First-principles data

At the r2SCAN level, Ta6CN5 (Amm2) shows an average distance from C to its 5 nearest neighbors of 2.149 Å.